Calculated properties

GaAl₄N₅ in No. 8, neutral fluorine in an interstitial position (Fᵢ), 50-atom supercell by MS0 (remark: doubtful) -> net spin moment of the cell 1 μB
BeGeN₂ in No. 33, (100) surface, 12.9 Å thick by r²SCAN (remark: doubtful: the cell isn't fully relaxed) -> ionization potential 5.67 eV
BiSbGe₂O₇ in No. 5 by revTPSS (remark: doubtful: it includes the strain energy of another functional's geometry) -> formation energy -1.41 eV/atom
SbAlTe₃ in No. 2 by revTPSS (remark: doubtful: it includes the strain energy of another functional's geometry) -> formation energy -0.17 eV/atom
Ti₂CuNiAl₁₀ in No. 6 by SevenNet-0 (machine-learned potential) -> volume 15.7 Å³/atom
Mg₂ZnSSe₂ in No. 36 by r²SCAN -> computed smallest direct gap 3.133 eV
L10 manganese aluminum, bismuth-on-manganese substitution (Bi_Mn), sublattice concentration 1/16 by r2SCAN+rVV10 -> substitution energy 3.47 eV
Ag₅RhCo₆Al₄ in No. 42 by HSE (remark: doubtful: it includes the strain energy of another functional's geometry) -> energy of mixing from Rh3Co3Al2 and Ag3Co3Al2 in the Pm structure 24.45 meV/atom
SrSnS₂ in No. 11, (010) surface, 8.3 Å thick by r²SCAN -> ionization potential 4.58 eV
TaMoO₄ in No. 109 by PET-OMAD-S (machine-learned potential) -> volume 11.3 Å³/atom
W₃VSe₅Te₃ in No. 6 by DFT-LDA (remark: doubtful: it includes the strain energy of another functional's geometry) -> formation energy -0.36 eV/atom
orthorhombic iron disilicide, osmium-on-iron substitution (Os_Fe) (site 2 of 2), sublattice concentration 1/8 by evGW0@PBEsol -> computed widest gap near the Fermi level 1.136 eV, computed gap between filled and empty levels 1.136 eV [expt.: undoped FeSi2 (orthorhombic β, Cmce): band gap 0.85 eV (298 K, direct)]
Nb₂Au in No. 129 by HSE -> volume 17.6 Å³/atom
PdAu₃Al in No. 12, neutral gold self-interstitial (Auᵢ), 30-atom supercell, elemental reference states by PET-OMAD-S (machine-learned potential) -> formation energy 2.63 eV
Ba3Ga2 in C2/c, (110) surface, 12.3 Å film by GGA-PBEsol -> density of states within about 0.2 eV of the Fermi level 0.874 states/eV per atom
V4Cr3 in Cm, (010) surface, 4.3 Å film by GGA-PBEsol -> density of states within about 0.2 eV of the Fermi level 1.294 states/eV per atom
RaSrBr₄ in No. 166 by TPSS -> computed widest gap near the Fermi level 4.551 eV, computed gap between filled and empty levels 4.551 eV
Ti₃Ta₃Ge₄ in No. 38 by DFT-LDA (remark: doubtful: it includes the strain energy of another functional's geometry) -> formation energy -0.59 eV/atom
InAlP₂ in No. 122, zinc-on-indium substitution (Zn_In), sublattice concentration 1/8 by DFT-LDA (remark: doubtful: it includes the strain energy of another functional's geometry) -> substitution energy 0.83 eV
Cd5Sn3Se8 in R-3m, neutral Sn vacancy, 32-atom cell, from the pure elements by DFT-LDA (remark: doubtful: it includes the strain energy of another functional's geometry) -> formation energy 1.19 eV
MgNiSi in P4/nmm by DFT-LDA -> density of states within about 0.4 eV of the Fermi level 0.522 states/eV per atom
NaAuC₂ in No. 123, (110) surface, 5.3 Å thick by DFT-LDA -> surface energy 0.25 J/m2
InGaPAs in No. 25, (010) surface, 6.1 Å thick by GGA-PBEsol -> computed band gap 0.00 eV
TaRhCoZn in No. 119, neutral cobalt-on-rhodium antisite (Co_Rh), 32-atom supercell, elemental reference states by SOGGA (remark: doubtful: it includes the strain energy of another functional's geometry) -> formation energy 0.73 eV
SnSTe in Pmc21 by rev-vdW-DF2 -> density of states within about 0.4 eV of the Fermi level 0.292 states/eV per atom
Cr₃Al₄ in No. 139 by PET-OMat-S (machine-learned potential) -> volume 13.6 Å³/atom
BaCuSn in No. 194 by GGA-PBEsol -> density of states within about 0.4 eV of the Fermi level 0.727 states/eV per atom
CsMnBiCl₆ in No. 149, neutral chlorine self-interstitial (Clᵢ), 27-atom supercell by HSE06+SOC (remark: doubtful) -> computed widest gap near the Fermi level 1.717 eV
Sr₃IrO₆ in No. 14, potassium-on-strontium substitution (K_Sr) (8-fold site), sublattice concentration 1/12 by r²SCAN (remark: not the ground state) -> net spin moment of the cell 11 μB, largest spin moment on one atom 1.303 μB
chalcostibite copper antimony disulfide, titanium-on-copper substitution (Ti_Cu), dopant: Ti, 25% by MS1 (remark: doubtful) -> net spin moment of the cell 0.425 μB, largest spin moment on one atom 0.333 μB
Hf₃S₄Se₂, yttrium-on-hafnium substitution (Y_Hf) in a sheet, sublattice concentration 1/12 by r²SCAN -> computed widest gap near the Fermi level 1.456 eV, computed gap between filled and empty levels 0.000 eV
Ca₃Pd₂ in No. 127 by MACE-MPA-0 (machine-learned potential) -> bulk modulus 43 GPa